Simulation summary

crystal; symmetry; case; theory; remark; result
LaTiTaO6; Pna21; start: r²SCAN; G₀W₀@r²SCAN; -; "least direct gap by G0W0 from r2SCAN 4.89 eV; excess of the least direct gap over the band gap by G0W0 from r2SCAN 0.00 eV"
AgGeSiP3; Cm; anion: P; r2SCAN; -; energy of hydrolysis to PH3 -1.68 eV per H₂O
YNb3O9; C2/c; -; r2SCAN; -; "shear modulus 12 GPa; Young's modulus 29 GPa"
HoCoSi2; Cmcm; face: (0 1 0); r²SCAN, with faces that a learned potential relaxed and DFT didn't; -; formation energy of a 5 nm particle, from slabs that a learned potential relaxed and DFT didn't -0.543 eV per atom
V4SiC2; Cmcm; neutral C-site vacancy (v_C); r2SCAN; -; change of the net moment by a vacancy 0.00 μB
Ca4Ru6O19; I23; -; r2SCAN; -; calculated least direct gap 0.62 eV
Ga2V3O8; R-3m; -; r²SCAN+rVV10; the magnetic order is undecided; net moment 0.0 μB per atom
Na2LiCl3; P-3m1; -; HSE06; -; calculated band gap 6.8 eV
Bi4TeS5; C2/m; -; r²SCAN+rVV10; -; bulk modulus 28 GPa
Na2Pd3O4; Immm; -; HSE06; -; calculated band gap 2.0 eV
ScGe2; Cmcm; -; RPBE; −1.24 eV on another face; adsorption energy of O by RPBE -0.77 eV
(010)-oriented YRhCd2 surface; Cmcm; -; RPBE; on (010), next to Cd, Rh and Y; "barrier to splitting gaseous N2 in RPBE 1.30 eV; barrier to splitting adsorbed N2 in RPBE 1.55 eV; transition-state energy for splitting N2 in RPBE 1.302 eV; energy of N2's fragments side by side in RPBE 0.32 eV"